DFT results

* orthorhombic ordered CaMgAu2Al0.5Ga0.5 (C222), -4.5% biaxial strain in the (010) plane: PBEsol (remark: doubtful) N(E) within ~0.2 eV of E_F 0.447 states/eV per atom
* TiTaGaC (P-3m1): SCAN N(E) within ~0.2 eV of E_F 0.272 states/eV per atom
* hexagonal InPd (P6_3/mmc): rSCAN N(E) within ~0.2 eV of E_F 0.355 states/eV per atom, Fermi-surface average of v_F 8.941 10⁵ m/s
* trigonal SnNbS2Se2 (P-3m1), -1.2% biaxial strain in the (0001) plane: r²SCAN N(E) within ~0.2 eV of E_F 0.342 states/eV per atom
* β-AuSe, +1.5% uniaxial strain along [001], other dimensions held: r²SCAN-L N(E) within ~0.2 eV of E_F 0.054 states/eV per atom
* trigonal NiV2 (P-3m1): LDA N(E) within ~0.2 eV of E_F 1.454 states/eV per atom
* trigonal AlMn2Si2 (P-3m1): r²SCAN (remark: not the ground state) N(E) within ~0.2 eV of E_F 0.365 states/eV per atom, electron spin polarization in an energy window around E_F -60.90 %, maximum spin magnetic moment on a single atom 2.341 Bohr magnetons
* tetragonal SnZn2AuBa (I4mm): HSE06 N(E) within ~0.2 eV of E_F 0.326 states/eV per atom, Hill shear modulus 26.46 GPa, polycrystalline Young's modulus (Hill) 68.38 GPa, single-crystal elastic constant C11 102.9 GPa, single-crystal elastic constant C12 15.13 GPa, single-crystal elastic constant C13 44.21 GPa
* rhombohedral Ga5PBi2Sb2 (R3m): r²SCAN+D4 N(E) within ~0.2 eV of E_F 0.055 states/eV per atom
* rhombohedral W2Ti3 (R-3m): BEEF-vdW N(E) within ~0.2 eV of E_F 1.280 states/eV per atom
* SrFePtP2 (I-4m2): PBEsol N(E) within ~0.2 eV of E_F 0.591 states/eV per atom, Hill shear modulus 45.27 GPa, polycrystalline Young's modulus (Hill) 117.7 GPa, single-crystal elastic constant C11 204.7 GPa, single-crystal elastic constant C12 84.36 GPa, single-crystal elastic constant C13 62.89 GPa
* HfTi2MoN4 (P3m1): PBEsol N(E) within ~0.2 eV of E_F 0.561 states/eV per atom, Hill shear modulus 137.8 GPa, polycrystalline Young's modulus (Hill) 358.6 GPa, single-crystal elastic constant C11 534.6 GPa, single-crystal elastic constant C12 177.4 GPa, single-crystal elastic constant C13 181.5 GPa
* trigonal ordered In0.5Al1.5NP (P3m1): MS2 N(E) within ~0.2 eV of E_F 0.083 states/eV per atom
* trigonal Zn2V3TaC2 (P3m1): r²SCAN+SOC N(E) within ~0.2 eV of E_F 0.464 states/eV per atom
* Cd2OTe (I-42d), +3% biaxial strain in the (001) plane: r²SCAN+rVV10 N(E) within ~0.2 eV of E_F 0.109 states/eV per atom
* trigonal Pt2HfSe6 (P-3m1), at 8 GPa: LDA (VWN) N(E) within ~0.2 eV of E_F 0.161 states/eV per atom
* orthorhombic CdSn3O4 (Amm2): LAK N(E) within ~0.2 eV of E_F 0.033 states/eV per atom
* tetragonal PbZrY (P4/nmm): OFR2 N(E) within ~0.2 eV of E_F 0.715 states/eV per atom
* orthorhombic YSi (Cmcm), on the lattice of LuSi: PBEsol N(E) within ~0.2 eV of E_F 0.532 states/eV per atom, Fermi-surface average of v_F 4.154 10⁵ m/s
* monoclinic Al7Pt (C2/m): r²SCAN N(E) within ~0.2 eV of E_F 0.314 states/eV per atom
* tetragonal Mg4Co2Fe (I4/mmm): PBEsol+SOC N(E) within ~0.2 eV of E_F 1.196 states/eV per atom, maximum spin magnetic moment on a single atom 2.152 Bohr magnetons, maximum absolute site-resolved orbital moment m_orb 0.108 Bohr magnetons
* trigonal Ga4N3As (P3m1): rSCAN N(E) within ~0.2 eV of E_F 0.081 states/eV per atom
* cubic AlYLaMg (F-43m): PBEsol N(E) within ~0.2 eV of E_F 0.701 states/eV per atom, Fermi-surface average of v_F 2.733 10⁵ m/s, Hill shear modulus 32.50 GPa, polycrystalline Young's modulus (Hill) 80.35 GPa, single-crystal elastic constant C11 71.77 GPa, single-crystal elastic constant C12 40.24 GPa
* tetragonal CuAgCoTi (P4mm), at 8 GPa: r²SCAN N(E) within ~0.2 eV of E_F 0.848 states/eV per atom, Fermi-surface average of v_F 2.364 10⁵ m/s, direction-averaged ω_p 3.789 eV, ab-plane unscreened plasma frequency 4.032 eV, ħω_p,c 3.250 eV, orientation-averaged ρλ product 10.83 10⁻¹⁶ Ω m²